Simulation summary

At the r2SCAN meta-GGA level, the (110) facet of Zr5Te4 (zirconium telluride) (space group No. 87) (film thickness 15.2 Å) shows a surface energy σ of 0.50 J/m2.

At the SevenNet-0+D3(BJ) (machine-learned potential) level, rutile titanium dioxide(001) surface (space group No. 136) (film thickness 8.8 Å) shows a surface energy σ of 1.37 J/m2. In the lab, TiO2 (rutile, P42/mnm) shows a mean surface energy of 2.2 J/m² (calorimetry).

At the DFT (PBEsol) level, PtSeTe(11-20) surface (space group No. 156) (film thickness 9.8 Å) shows a surface energy σ of 0.95 J/m2.

At the PET-OMat-S (machine-learned potential) level, the (11-20) facet of VCoNiSi3 (vanadium cobalt nickel silicide) (space group No. 160) (film thickness 5.7 Å) shows a surface energy σ of 1.93 J/m2.

According to DFT (PBEsol), the (100) surface of Ti2PtNiSi2 (space group Pmn21) (7.4 Å film) has a surface energy σ of 2.67 J/m2.

According to PET-OMat-S (machine-learned potential), the (001) facet of Ti-W-Al compound TiWAl (space group No. 42) (film thickness 14.0 Å) has a surface energy σ of 2.08 J/m2.

According to DFT (PBEsol), GeSc2Se2Te2(010) surface (space group No. 44) (film thickness 8.5 Å) has a surface energy σ of 0.36 J/m2.

At the DFT (PBEsol) level, the (100) surface of gamma-TiCu (space group P4/nmm) (7.8 Å film) (remark: doubtful: it includes the strain energy of another functional's geometry) shows a surface energy σ of 2.29 J/m2.

According to DFT-LDA, the (111) surface of antifluorite Mg2Ge (space group Fm-3m) (3.7 Å film) (remark: doubtful: it includes the strain energy of another functional's geometry) has a surface energy σ of 0.72 J/m2.

At the EAM (force field) level, the (10-11) facet of Cu-Al compound Cu2Al3 (space group No. 164) (film thickness 8.8 Å) shows a surface energy σ of 1.13 J/m2.

According to DFT (PBEsol), TaNbCN(11-20) surface (space group No. 160) (film thickness 9.4 Å) has a surface energy σ of 2.95 J/m2.

At the DFT (PBE) level, the (11-20) surface of ZnSiP2 (space group R3m) (3.8 Å film) (remark: doubtful: it includes the strain energy of another functional's geometry) shows a surface energy σ of 0.43 J/m2.